Calculated properties

Calculations on the F_{S} defect in ordered Mg0.5Hg0.25Zn0.25S in I-42m with r²SCAN with HSE06 band edges yield a no. of unpaired e⁻ (charge +1) of 0.00, a no. of unpaired e⁻ (charge 0) of 1 and a no. of unpaired e⁻ (charge -1) of 0.00.
With r²SCAN with HSE06 band edges, we obtain for the S_{O} defect in c-In2O3 (remark: further charges may be stable) a (+4/+2) thermodynamic transition level below the conduction band edge of 1.52 eV, a (+2/0) thermodynamic transition level above the valence band edge of 1.46 eV and a (+2/0) thermodynamic transition level below the conduction band edge of 1.13 eV.
With DD-RSH-CAM, we obtain for the Ge_{i} defect in K2NiF4-type Ca2GeO4 in I4/mmm a (-1/-2) thermodynamic transition level above the valence band edge of 5.10 eV and a (-1/-2) thermodynamic transition level below the conduction band edge of 1.54 eV.
With DFT-r2SCAN, we obtain for the (10-11) surface plane of C3GaTa4 in P6_3/mmc (terminated by Ga (out of TaGa) over Ta, Ta, C, TaC, Ga (out of TaGa), C, Ta (out of TaGa), Ta, Ta (out of TaC), Ta, C, C, C and TaC) a work function of 3.80 eV.
Calculations on the (10-11) surface plane of N4P2Zn in R-3 (terminated by ZnN3 over PN) with DFT-r2SCAN yield an occupied surface-state level above the bulk VBM of 0.93 eV, an energy separation of unfilled surface states below the conduction-band bottom of 1.88 eV and a direction-averaged surface stress (tensile positive) of -1.1 N/m.
Calculations on the (0001) surface of BaCaZn2Ge2 in P-3m1 (ending in half a plane of Ba over Ge) with DFT-r2SCAN yield a specific surface energy of 0.83 J/m2.
With DFT-HSE06, we obtain for the (101) surface plane of AgAlMg2S4 in I-42m (terminated by a half-occupied layer of Ag over S, from the bulk band edges) a valence band maximum below the vacuum level of 6.67 eV.
Calculations on the Al_{Zn} defect in O5Sn2Zn in Cmcm with DFT-HSE06 yield a (+1/0) thermodynamic transition level above the valence band edge of 2.72 eV and a (+1/0) thermodynamic transition level below the conduction band edge of 0.02 eV.
Calculations on the (001) surface of LaNiPdSi2 in I-4m2 (ending in half a plane of La over Si) with DFT-r2SCAN yield a work function of 2.00 eV.
With DFT-HSE06, we obtain for the (011) surface plane of BaCoNd2O5 in Immm (terminated by a half-occupied layer of Ba over O, from the bulk band edges) (remark: 4f levels left out) an electron affinity of 0.32 eV.
With r²SCAN with HSE06 band edges, we obtain for the Si_{Be} defect in ordered BeSiAs1.5P0.5 in C2 (remark: further charges may be stable) a (+2/+1) thermodynamic transition level above the valence band edge of 1.39 eV, a (+2/+1) thermodynamic transition level below the conduction band edge of 0.21 eV, a (+1/0) thermodynamic transition level above the valence band edge of 1.43 eV and a (+1/0) thermodynamic transition level below the conduction band edge of 0.17 eV.
Calculations on As2S3 in P-1 with r²SCAN+rVV10 yield a layer-to-layer distance in the crystal of 4.87 Å and a distance of closest approach between atoms of different layers of 3.44 Å.
With r²SCAN+rVV10 with HSE06 band edges, we obtain for interstitial Zn in 2H-MoS2 in P63/mmc (in the growth that favours it most) (remark: further charges may be stable) a formation energy at the VBM for charge state +2 of 0.62 eV, a formation energy at the VBM for charge state +1 of 1.15 eV and a formation energy at the VBM for charge state 0 of 2.00 eV.
With r²SCAN+rVV10, we obtain for the (10-1) surface plane of As4HfLa2Y in P2/m (terminated by As over LaY and, on the other side, terminated by LaHfAs2 over As) an average surface energy of 0.86 J/m2 and an average tensile surface stress (τ_11 + τ_22)/2 of 1.3 N/m.
With r²SCAN+rVV10 with HSE06 band edges, we obtain for N on Se's site in MgHg2Se3 in Imm2 (site 2b at 0 0.5 0.27, in the growth that favours it most) (remark: further charges may be stable) an energy of defect formation with the Fermi level at the gap centre of 3.38 eV.
With DFT-r2SCAN, we obtain for the (0001) surface plane of BaGeO6Te in P-6c2 (terminated by a half-occupied layer of Ba over 3 O) an occupied surface-state level above the bulk VBM of 0.12 eV and a direction-averaged surface stress (tensile positive) of -0.6 N/m.